Computed values

[r²SCAN] m-zirconia, Ti–N defect pair (Ti_{Zr}–N_{O}), q = +3, 3-fold coordinated O site, host O–Zr bond lengths 2.05–2.16 Å (remark: such values missed their lab check): initial-state ΔEB(O 1s) w.r.t. perfect crystal (one atom at r = 3.2 Å from defect center, higher-valued of 2 site types at this r) = 0.78 eV, initial-state O 1s core-level binding energy shift relative to the pristine crystal for an atom 3.3 Å from the defect center = 0.47 eV, oxygen 1s initial-state chemical shift in binding energy, referenced to the perfect lattice and averaged over the 2 atoms in the lower-valued of 2 distinct sets lying 3.4 Å from the centre of the defect = 0.49 eV, initial-state ΔEB(O 1s) w.r.t. perfect crystal (one atom at r = 3.4 Å from defect center, higher-valued of 2 site types at this r) = 0.60 eV, initial-state O 1s core-level binding energy shift relative to the pristine crystal for an atom 4.2 Å from the defect center = 0.83 eV